Calculated properties

Task: estimate the r2SCAN+rVV10 shifted to the HSE06 gap result for Br2HfI4Tl2 [C2/m].
Answer: refractive index at long wavelengths 2.29, electronic permittivity 5.27, refractive index at 589 nm 2.45, birefringence at long wavelengths 0.078, birefringence at 589 nm 0.109 and Abbe number 10

Task: estimate the r2SCAN+rVV10 shifted to the HSE06 gap result for Br4In3Rb [Cmmm].
Answer: refractive index at long wavelengths 2.20, electronic permittivity 4.82, refractive index at 589 nm 2.47, birefringence at long wavelengths 0.003, birefringence at 589 nm 0.077 and onset of direct absorption at 1 per μm 2.10 eV

Q: What does r2SCAN shifted to the HSE06 gap + SOC give for Li4S5U [I4/m]?
A: The refractive index at long wavelengths is 2.66, the electronic permittivity is 7.10, the refractive index at 589 nm is 2.87, the birefringence at long wavelengths is 0.013, the birefringence at 589 nm is 0.087 and the onset of direct absorption at 1 per μm is 1.87 eV.

Q: What does r2SCAN+rVV10 shifted to the HSE06 gap give for Al2Cl8GaTl [P-3m1]?
A: The refractive index at long wavelengths is 1.67, the electronic permittivity is 2.79, the refractive index at 589 nm is 1.70, the birefringence at long wavelengths is 0.056, the birefringence at 589 nm is 0.062 and the Abbe number is 30.

Q: What does r2SCAN shifted to the HSE06 gap give for Ba4O12ReScW [R3m]?
A: The refractive index at long wavelengths is 2.19, the electronic permittivity is 4.79, the refractive index at 589 nm is 2.28, the birefringence at long wavelengths is 0.050, the birefringence at 589 nm is 0.049 and the Abbe number is 18.

Task: estimate the r2SCAN shifted to the HSE06 gap result for O19Y2Zr8 [P-4m2].
Answer: refractive index at long wavelengths 2.15, electronic permittivity 4.61, refractive index at 589 nm 2.19, birefringence at long wavelengths 0.047, birefringence at 589 nm 0.052 and Abbe number 36
Measurements on Zr0.8Y0.2O1.9 (alloy, Fm-3m) find a refractive index of 1.93 (film, visible range, approximate, packing density about 0.90, transmittance and reflectance fit).

Q: What does r2SCAN+U shifted to the HSE06 gap give for CrCmTeO6 [P-31c]?
A: The refractive index at long wavelengths is 1.98, the electronic permittivity is 3.90, the refractive index at 589 nm is 2.01, the birefringence at long wavelengths is 0.058, the birefringence at 589 nm is 0.063 and the Abbe number is 38.

Q: What does r2SCAN shifted to the HSE06 gap give for MgPt2Sb2Ti [I-42d]?
A: The refractive index at long wavelengths is 4.23, the electronic permittivity is 17.9, the refractive index at 589 nm is 4.70, the birefringence at long wavelengths is 0.023, the birefringence at 589 nm is 0.085 and the onset of direct absorption at 1 per μm is 1.07 eV.

Task: estimate the r2SCAN+rVV10 shifted to the HSE06 gap result for C12H10Br2N2Zn [P-1].
Answer: refractive index at long wavelengths 1.92, electronic permittivity 3.68, refractive index at 589 nm 2.06, birefringence at long wavelengths 0.535, birefringence at 589 nm 0.763 and onset of direct absorption at 1 per μm 2.97 eV

Task: estimate the r2SCAN shifted to the HSE06 gap result for CN2O2V2 [P-3m1].
Answer: refractive index at long wavelengths 2.35, electronic permittivity 5.52, refractive index at 589 nm 2.46, birefringence at long wavelengths 0.445, birefringence at 589 nm 0.502 and Abbe number 15

Task: estimate the r2SCAN+U shifted to the HSE06 gap result for tetragonal perovskite bismuth cobaltite.
Answer: refractive index at long wavelengths 2.38, electronic permittivity 5.66, refractive index at 589 nm 2.52, birefringence at long wavelengths 0.101, birefringence at 589 nm 0.138 and Abbe number 12

Q: What does r2SCAN shifted to the HSE06 gap + SOC give for anglesite (lead sulfate) [Pnma]?
A: The refractive index at long wavelengths is 1.90, the electronic permittivity is 3.60, the refractive index at 589 nm is 1.93, the birefringence at long wavelengths is 0.028, the birefringence at 589 nm is 0.030 and the Abbe number is 38.
Experiment gives it a refractive index of 1.88 (at 589 nm) and a size of the birefringence of 0.017 (anglesite, at 589 nm, gamma minus alpha).

Q: What does r2SCAN+U+rVV10 shifted to the HSE06 gap give for AgI4KMn [I-4]?
A: The refractive index at long wavelengths is 1.97, the electronic permittivity is 3.86, the refractive index at 589 nm is 2.04, the birefringence at long wavelengths is 0.120, the birefringence at 589 nm is 0.137 and the Abbe number is 19.

Task: estimate the r2SCAN shifted to the HSE06 gap result for Cs2Rb2RhO4 [C2/m].
Answer: refractive index at long wavelengths 1.96, electronic permittivity 3.85, refractive index at 589 nm 2.09, birefringence at long wavelengths 0.361, birefringence at 589 nm 0.505 and onset of direct absorption at 1 per μm 2.53 eV

Task: estimate the r2SCAN+rVV10 shifted to the HSE06 gap result for CeCuFrS3 [Cmcm].
Answer: refractive index at long wavelengths 2.47, electronic permittivity 6.09, refractive index at 589 nm 3.09, birefringence at long wavelengths 0.409, birefringence at 589 nm 1.034 and onset of direct absorption at 1 per μm 1.97 eV

Q: What does r2SCAN+rVV10 shifted to the HSE06 gap give for Cr2H24I3N9 [P63/mmc]?
A: The refractive index at long wavelengths is 1.73, the electronic permittivity is 2.99, the refractive index at 589 nm is 1.76, the birefringence at long wavelengths is 0.025, the birefringence at 589 nm is 0.029 and the Abbe number is 32.

Task: estimate the r2SCAN+U shifted to the HSE06 gap result for Bi2FeInO6 [R3].
Answer: refractive index at long wavelengths 2.34, electronic permittivity 5.46, refractive index at 589 nm 2.44, birefringence at long wavelengths 0.079, birefringence at 589 nm 0.104 and Abbe number 16

Q: What does r2SCAN+rVV10 shifted to the HSE06 gap give for C15H18N2O2S [P-1]?
A: The refractive index at long wavelengths is 1.78, the electronic permittivity is 3.18, the refractive index at 589 nm is 1.83, the birefringence at long wavelengths is 0.118, the birefringence at 589 nm is 0.133 and the Abbe number is 21.

Q: What does r2SCAN+rVV10 shifted to the HSE06 gap give for C10H8Dy2N4O14S [C2/c]?
A: The refractive index at long wavelengths is 1.72, the electronic permittivity is 2.96, the refractive index at 589 nm is 1.75, the birefringence at long wavelengths is 0.267, the birefringence at 589 nm is 0.296 and the Abbe number is 29.

Q: What does r2SCAN shifted to the HSE06 gap + SOC give for AtBr2K [R-3m]?
A: The refractive index at long wavelengths is 1.79, the electronic permittivity is 3.21, the refractive index at 589 nm is 1.88, the birefringence at long wavelengths is 0.574, the birefringence at 589 nm is 0.701 and the onset of direct absorption at 1 per μm is 2.68 eV.

Q: What does r2SCAN+rVV10 shifted to the HSE06 gap give for CdCsHoTe3 [Cmcm]?
A: The refractive index at long wavelengths is 2.53, the electronic permittivity is 6.42, the refractive index at 589 nm is 2.80, the birefringence at long wavelengths is 0.170, the birefringence at 589 nm is 0.258 and the onset of direct absorption at 1 per μm is 2.35 eV.

Q: What does r2SCAN shifted to the HSE06 gap give for AlGaS3 [Pnma]?
A: The refractive index at long wavelengths is 2.30, the electronic permittivity is 5.30, the refractive index at 589 nm is 2.39, the birefringence at long wavelengths is 0.019, the birefringence at 589 nm is 0.025 and the Abbe number is 22.

Task: estimate the r2SCAN+rVV10 shifted to the HSE06 gap result for Br4In2KTl [P2/m].
Answer: refractive index at long wavelengths 2.15, electronic permittivity 4.64, refractive index at 589 nm 2.32, birefringence at long wavelengths 0.006, birefringence at 589 nm 0.013 and onset of direct absorption at 1 per μm 2.39 eV

Q: What does r2SCAN+rVV10 shifted to the HSE06 gap give for Br6In2NaRb [R3]?
A: The refractive index at long wavelengths is 2.02, the electronic permittivity is 4.06, the refractive index at 589 nm is 2.33, the birefringence at long wavelengths is 0.066, the birefringence at 589 nm is 0.215 and the onset of direct absorption at 1 per μm is 2.37 eV.

Task: estimate the r2SCAN shifted to the HSE06 gap result for Cs2O6PuRb2 [C2/m].
Answer: refractive index at long wavelengths 1.82, electronic permittivity 3.32, refractive index at 589 nm 1.89, birefringence at long wavelengths 0.031, birefringence at 589 nm 0.036 and onset of direct absorption at 1 per μm 3.77 eV

Q: What does r2SCAN+U shifted to the HSE06 gap give for Rb(UO2)2(C2O4)2(OH)·2H2O [P21/m]?
A: The refractive index at long wavelengths is 1.65, the electronic permittivity is 2.71, the refractive index at 589 nm is 1.67, the birefringence at long wavelengths is 0.092, the birefringence at 589 nm is 0.102 and the Abbe number is 36.

Q: What does r2SCAN+rVV10 shifted to the HSE06 gap give for CsFH [I4/mmm]?
A: The refractive index at long wavelengths is 1.48, the electronic permittivity is 2.18, the refractive index at 589 nm is 1.49, the birefringence at long wavelengths is 0.035, the birefringence at 589 nm is 0.037 and the Abbe number is 72.

Task: estimate the r2SCAN shifted to the HSE06 gap + SOC result for Na2Pb3S4 [C2/m].
Answer: refractive index at long wavelengths 2.82, electronic permittivity 7.97, refractive index at 589 nm 3.50, birefringence at long wavelengths 0.355, birefringence at 589 nm 0.781 and onset of direct absorption at 1 per μm 1.85 eV

Q: What does r2SCAN+U shifted to the HSE06 gap give for AgCl6MnRh [P-31c]?
A: The refractive index at long wavelengths is 2.13, the electronic permittivity is 4.55, the refractive index at 589 nm is 2.28, the birefringence at long wavelengths is 0.010, the birefringence at 589 nm is 0.001 and the Abbe number is 7.2.

Task: estimate the r2SCAN shifted to the HSE06 gap result for brannerite-type CuV2O6 [C2/m].
Answer: refractive index at long wavelengths 2.31, electronic permittivity 5.33, refractive index at 589 nm 2.40, birefringence at long wavelengths 0.225, birefringence at 589 nm 0.257 and Abbe number 19

Q: What does r2SCAN shifted to the HSE06 gap give for Ba2H2O3 [C2/m]?
A: The refractive index at long wavelengths is 1.79, the electronic permittivity is 3.21, the refractive index at 589 nm is 1.82, the birefringence at long wavelengths is 0.052, the birefringence at 589 nm is 0.057 and the Abbe number is 39.

Task: estimate the r2SCAN+rVV10 shifted to the HSE06 gap result for Cl6IRb [C2/c].
Answer: refractive index at long wavelengths 2.26, electronic permittivity 5.13, refractive index at 589 nm 2.50, birefringence at long wavelengths 0.044, birefringence at 589 nm 0.071 and Abbe number 5.7